transition-state theory on HSE06-D3(BJ)//r2SCAN+rVV10 predicts that the reaction Si-O-H* + LaCp3 → Si-O-La(C5H5)2* + CpH (next cycle's ligand exchange; following O-H* + SiCl4 → O-SiCl3* + HCl and then O-SiCl3* + H2O → O-SiCl2(OH)* + HCl and then O-SiCl2(OH)* + H2O → O-SiCl(OH)2* + HCl and then O-SiCl(OH)2* + H2O → O-Si(OH)3* + HCl; the grafted Si is bonded to one O of the surface) on (101) face of α-cristobalite (SiO2) bearing 4.9 single silanols (≡Si–OH) per square nanometre (periodic cell with a 1.63 nm² cross section) (remark: r2SCAN+rVV10 missed its lab check on barriers; the products lie above the transition state) has a base-10 log of the elementary-step rate constant, in s⁻¹, from the adsorbed initial state at 100 °C of 5.2, a base-10 log of the elementary-step rate constant, in s⁻¹, from the adsorbed initial state at 200 °C of 6.9, a base-10 log of the elementary-step rate constant, in s⁻¹, from the adsorbed initial state at 300 °C of 8.0 and a base-10 log of the elementary-step rate constant, in s⁻¹, from the adsorbed initial state at 400 °C of 8.8.

transition-state theory on r2SCAN+rVV10 predicts that the reaction N-AlEt2* + N2H4 → N-AlEt(NHNH2)* + C2H6 (co-reactant's ligand exchange; following N-H* + AlEt3 → N-AlEt2* + C2H6; the grafted Al is bonded to one N and two NH2 of the surface) on β-Si3N4(0001) with 6.0 NH2 and 6.0 NH per nm² (1.50 nm² cell) (remark: this method missed its lab check on barriers; a higher saddle may lie on the way) has a base-10 log of the elementary-step rate constant, in s⁻¹, from the adsorbed initial state at 100 °C of -6.5, a base-10 log of the elementary-step rate constant, in s⁻¹, from the adsorbed initial state at 200 °C of -2.4, a base-10 log of the elementary-step rate constant, in s⁻¹, from the adsorbed initial state at 300 °C of 0.2 and a base-10 log of the elementary-step rate constant, in s⁻¹, from the adsorbed initial state at 400 °C of 2.1.